First-principles data

PBEsol ΔSCF on r²SCAN geometries run on zinc-blende GaP (F-43m), N on P's site next to interstitial H, charge -1, atom: P with 4 Ga at 2.33 to 2.41 Å, 2.8 Å from the defect (remark: such values missed their lab check, which had only other elements; one k-point can split like atoms by about 0.3 eV) finished: P 2p core-level shift (CLS) referenced to the ideal bulk crystal = -0.44 eV
r²SCAN ΔSCF run on zincblende InP, nearest-neighbor H_i–Be_In pair, charge 0, atom: P with 1 H at 1.42 Å and 3 In at 2.57 Å, 1.4 Å from the defect (remark: such values missed their lab check, which had only other elements; one k-point can split like atoms by about 0.3 eV) finished: P 2p core-level shift (CLS) referenced to the ideal bulk crystal = 0.62 eV, initial-state component of the phosphorus 2p XPS chemical shift, referenced to the defect-free host = 0.36 eV, screening contribution to the P 2p binding-energy shift with respect to the pristine crystal = 0.26 eV